| Formula | Symmetry | Theory | Energy of formation [eV/atom] |
|---|---|---|---|
| ZnBaOTe | Cmcm | DFT-PBEsol | -1.61 |
| Rb2NaAgTiTe4 | C222 | MACE-MPA-0+D3(BJ) (machine-learned potential) | -0.75 |
| ErMg3 | Fm-3m | DFT-r2SCAN | -0.10 |
| Mg6CdS7 | R3m | SevenNet-0 (machine-learned potential) | -1.30 |